HSE06 predicts that substitutional Zr on the Al site next to substitutional Sc on the Al site in wurtzite aluminium nitride (space group P63mc) (charge -1, spin 1, about Cs symmetry, nucleus: Al with 4 N at 1.84 to 1.90 Å, 3.19 Å from the atom with the most spin, mean of 2 alike) (remark: the isotropic part lacks core polarization) has a principal ²⁷Al hyperfine value (smallest in size) of 2.37 MHz, a principal ²⁷Al hyperfine value (middle in size) of 3.00 MHz and a principal ²⁷Al hyperfine value (largest in size) of 3.92 MHz.
HSE06 gives Si on Al's site next to Si on Al's site in alpha-Al2O3 (space group R-3c) (charge +1, spin 1/2, about C1 symmetry, nucleus: Al with 6 O at 1.84 to 1.98 Å, 3.36 Å from the atom with the most spin) (remark: this charge is never the stable one; the isotropic part lacks core polarization) a principal ²⁷Al hyperfine value (smallest in size) of 15.8 MHz, a principal ²⁷Al hyperfine value (middle in size) of 15.9 MHz and a principal ²⁷Al hyperfine value (largest in size) of 19.3 MHz.